Simulation summary

zincblende CSi, Mg interstitial defect; DD-RSH-CAM; nearest-neighbour distance dNN of Mg (neighbour: C), charge +2 1.94 Å